Compound & System & Functional & Minimum Mo-Mo bond length between adsorbate and surface [angstrom] & d(H_ads–Mo_surf), shortest [angstrom] & d(N_ads–Mo_surf), shortest [angstrom] & Longest C–C bond in the adsorbed species [angstrom] & Length of the longest Mo-N bond within the adsorbed species [angstrom] & Length of the longest C-N bond within the adsorbed species [angstrom] \\
\hline
Mo((CH3)3CN)2(N(CH3)2)2 adsorbed on Mo(110) precovered with 1.7 N(CH3)2 per nm² & A = 1.75 nm² & rev-vdW-DF2 & 2.66 & 2.17 & 1.99 & 1.54 & 2.39 & 1.48 \\